DFT results

HSE gives vanadium (V, which isn't a vacancy) on Si's site in 3C-SiC (space group F-43m) (3C polytype, charge 0, spin 1/2, about D2d symmetry, nucleus: V with 4 C at 1.96 Å, part of the defect and with the most spin) a Voronoi atomic spin population ρ of 1.014 electrons, a s-orbital spin population in the atom's PAW sphere of 0.009 electrons and a d contribution to the site's PAW-sphere spin magnetisation of 0.990 electrons.
transition-state theory on PBEsol with r²SCAN+rVV10's prefactor predicts that a single Pd atom adsorbed at the B step edge (triangular microfacet) of Au(111) (remark: the same calculation in r2SCAN+rVV10 missed its lab check on barriers) has a rate constant k(25 °C) per path for hops along the step's lower edge of 18000 s⁻¹, a rate constant k(100 °C) per path for hops along the step's lower edge of 750000 s⁻¹, a rate constant k(250 °C) per path for hops along the step's lower edge of 5.3e+07 s⁻¹ and a rate constant k(400 °C) per path for hops along the step's lower edge of 5.5e+08 s⁻¹.
RPBE//r²SCAN+rVV10 gives the reaction O-BMe2* + NH3 → O-BMe(NH2)* + CH4 (co-reactant's ligand exchange; following O-H* + BMe3 → O-BMe2* + CH4; the grafted B is bonded to one O of the surface) on (101) surface of α-cristobalite SiO₂ with 4.9 Q³ silanols per nm² (A_cell = 1.63 nm²) (remark: r2SCAN+rVV10 missed its lab check on barriers) an activation energy from the adsorbed state of 1.61 eV, an E_TS relative to the separated reactants of 1.10 eV and a ΔE‡_rev (adsorbed products → TS) of 2.26 eV.
GGA-PBEsol predicts that the band of the C-H stretch of CH bonded to two C and Mo (2 modes per cell) at the reacting site after the step C5H5* → C5H4* + H* (earlier: Cp is adsorbed alone) on adsorbate-free Mo(110) (1.1 nm² per periodic cell) (remark: such values missed their lab check in r2SCAN+rVV10; the product may have lower forms) has an intensity-weighted mean harmonic frequency of 3114 cm⁻¹.
PBE0-D3(BJ)//ωB97X-D3(BJ) gives gaseous Fe(CO)5 (name: pentacarbonyliron) (remark: not checked against measurements; another form is lower in this method) a vertical detachment energy of the anion (weakly bound fragments) of 2.91 eV.
transition-state theory with Eckart tunneling on PW6B95-D3(BJ)//ωB97X-D3(BJ) predicts that the protolytic elimination of HCl from AlHCl₂ + H₂ to form AlH₂Cl in the gas phase (remark: the same calculation in ωB97M-V missed its lab check on rates) has a log10(k_∞/cm³ molecule⁻¹ s⁻¹) at 100 °C of -31.0, a log10(k_∞/cm³ molecule⁻¹ s⁻¹) at 200 °C of -26.9, a log10(k_∞/cm³ molecule⁻¹ s⁻¹) at 300 °C of -24.1 and a log10(k_∞/cm³ molecule⁻¹ s⁻¹) at 400 °C of -22.2.
r²SCAN predicts that a Ga atom (bonded to 4 O; to 5 O without the defect; 2.77 Å from the defect) at interstitial H (charge -1; as H on metal; nearest metals In at 1.8 Å, In at 2.0 Å, Ga at 2.8 Å, Ga at 2.8 Å and In at 3.2 Å) in amorphous ternary oxide containing indium and gallium in a mole ratio of 1 to 5 (remark: not checked against measurements; a learned potential made the glass; usually not the lowest form at this charge; includes a lasting rearrangement of the glass; without the cell's charged background, about 0.2 eV higher per unit of positive charge; with the core hole its sign may differ) has an initial-state Ga 1s core-level binding energy shift relative to the Ga average in the defect-free film of -0.02 eV and a change in the atom's initial-state Ga 1s binding energy on introducing the defect of -0.10 eV.
a collision-limit estimate on ωB97M-V//PBE0-D3(BJ) gives the gas-phase reaction Ti(SiMe3)(OMe)3 → Ti(OMe)3 + SiMe3 (remark: not checked against measurements) an upper limit of log10 k∞ (k∞ in s⁻¹) at 200 °C of -1.4, an upper limit of log10 k∞ (k∞ in s⁻¹) at 300 °C of 2.3 and an upper limit of log10 k∞ (k∞ in s⁻¹) at 400 °C of 5.0.